Simulation summary

[LAK on r2SCAN geometries] AlAs (F-43m) with 6.25% of the Al atoms replaced by Ge (1.4×10²¹ cm⁻³), neutral dopants in a periodic supercell, undoped r2SCAN lattice parameters, without SOC (remark: not checked against measurements): calculated Ge s in-gap level position (majority spin, mean) relative to the valence band maximum = 1.85 eV, calculated E_min − E_VBM of the majority-spin Ge s in-gap band = 1.58 eV, calculated upper band edge of the in-gap Ge s level (majority spin) above the VB edge = 1.95 eV, occupancy of the majority-spin in-gap Ge s level = 98 %, Ge site projection of the spin-majority Ge s-derived gap state = 30 %
[r2SCAN+rVV10 on rescaled r2SCAN geometries] Ni3Si (Pm-3m), Cl trapped at a vacancy of Ni (remark: not checked against measurements; the small cell strains the interstitial, raising its energy): log₁₀ cv for 50% Cl trapping at 100 °C (cv in vacancies per host atom) = -57.8, log₁₀ cv for 50% Cl trapping at 400 °C (cv in vacancies per host atom) = -31.8, log₁₀ cv for 50% Cl trapping at 800 °C (cv in vacancies per host atom) = -19.7
[HISS] hexagonal La2O3 (P-3m1), F on O's site, on the O site with 6 La neighbours at a mean 2.73 Å, net spin 1 μB at charge 0 and 0 μB at charge -1, in a metastable form at charge -1 (remark: the host also self-traps holes; such values missed their lab check): Eem for hole capture at q = -1 (vertical, if radiative) = 4.97 eV
[B3LYP-D4/C-PCM] third transition state in the aqueous cleavage of the Ge-O bond of Ge(GeH3)2(OH)-OGeH3 (a cluster model of germanium's native oxide) by H2O2 (keeping its O-O bond), 3 further explicit waters, etchant at 1 mol/L, associative path; at this point: Ge-O breaks and 2 H transfers: interatomic distance r(Ge-O) for the bond to the departing group = 2.051 Å, magnitude of the imaginary vibrational frequency = 990 1/cm
[ωB97X-D3(BJ)] the gas-phase ligand exchange Ni(acac)2 + AlI3 → Ni(acac)I + Al(acac)I2, acac: acetylacetonate: reacting Al-I bond distance in reactant 2 = 2.43 Å, Mayer bond order of the second reactant's reacting aluminum–iodine bond = 1.29, Hirshfeld charge on Al in the second reactant = 0.35 e
[PBEsol on r2SCAN+rVV10 geometries] Cr(001)/P4mm-PbZr0.5Ti0.5O3(001)/Cr(001) junction in short circuit, 16 cation planes thick, ending in (Zr,Ti)O2 below and PbO above, ordered alloy, bcc Cr strained to fit the film, abrupt single-domain model (remark: not checked against measurements; an energy is sensitive to spin): excess energy of the P↑ state over the P↓ state = 0.30 J m⁻²
[r²SCAN] Si (silicon) (Fd-3m, cubic), C at an Si lattice site, negative Frank partial (vacancy type),, Burgers vector 1/3⟨111⟩, line along ⟨110⟩, fault plane (111), core structure: 5/7 ring, with every atom fourfold, one defect per 15.4 Å of line: shortest interatomic distance to C at the core in charge state 0 = 1.92 Å, Löwdin charge on C at the dislocation core in charge state 0 = -0.85 e, distance of the lowest-energy site from the dislocation core centre, charge state 0 = 3.3 Å, Voronoi excess volume, before segregation, of its most favourable core site at charge 0 = -10.0 %
[HSE] Ta3N5 (tantalum(V) nitride) (Cmcm, orthorhombic), silver incorporated on the tantalum sublattice, occupying 8f with 6 N neighbours at an average 2.09 Å (remark: less sure for a partly filled d or f shell): (2+/3−) defect level above the top of the valence band = 1.46 eV, (2+/3−) defect level below the bottom of the conduction band = 0.81 eV, (3−/4−) defect level above the top of the valence band = 1.70 eV, (3−/4−) defect level below the bottom of the conduction band = 0.57 eV
[PBEsol on r2SCAN geometries] WC (tungsten carbide) (P-6m2, hexagonal), rhodium diffusing by the vacancy mechanism, W-site substitutional–vacancy pair, vacancy also on the W site (remark: not checked against measurements; activation energies built on it missed their lab check): barrier to migration parallel to the (001) plane = 4.06 eV, Em (3D), upper bound = 4.36 eV, maximum saddle-point energy of the dopant-moving jumps, with the lowest dopant–vacancy pair as zero = 3.83 eV
[HSE06 on r2SCAN geometries] amorphous Ga-Zn-O with Ga:Zn = 1:1, O atom (bonded to 1 Ga and 2 Zn; 3.55 Å from the defect) at an O vacancy (charge +2; the missing O was bonded to 2 Ga and 1 Zn; nearest metals Ga at 2.0 Å, Ga at 2.1 Å, Zn at 2.5 Å, Ga at 3.3 Å and Ga at 3.4 Å) (remark: such values missed their lab check; a learned potential made the glass): ¹⁷O quadrupole coupling constant (C_Q) = 5.17 MHz
[r2SCAN+rVV10] hydroxylated α-cristobalite SiO2(101) surface with a single-silanol density of 4.9 OH/nm², etch step (*NH)2(*O)SiF + HF(g) + NH3(g) → (*NH)(*O)SiF2···*NH2 + NH3(g) (HF adding across the Si-N back bond, with NH3 as the proton's relay; NH in place of two of the site's O neighbours), 1.63 nm² surface cell (remark: not checked against measurements): ΔE_rxn (separated reactants → separated products) = -0.61 eV, E(adsorbed products) − E(separated reactants) = -1.10 eV, desorption energy of the product molecule = 0.48 eV
[PBEsol on HSE06 geometries] m-zirconia, calcium incorporated on the zirconium sublattice adjacent to chlorine incorporated on the oxygen sublattice, charge state -2, total spin 1/2, O site with CN = 3 (avg. O–Zr 2.09 Å), point group ≈ C1: total net spin on calcium atoms = 0.00 electrons, total net spin on chlorine atoms = 0.01 electrons, total net spin on oxygen atoms = 0.30 electrons, total net spin on zirconium atoms = 0.69 electrons